First-principles data

When ordered Mg0.25Zn0.75Se (I-42m) is calculated with r²SCAN, the binding energy of a hydrogen-like donor is 29.1 meV, the orbital radius of a hydrogen-like donor is 28.3 Å and the static permittivity that screens a point charge is 8.7. We ran r2SCAN+rVV10 on Ag2BeGeSe4 (I-4) and found that its binding energy of a hydrogen-like donor is 18.1 meV, its orbital radius of a hydrogen-like donor is 37.6 Å and its static permittivity that screens a point charge is 10.6.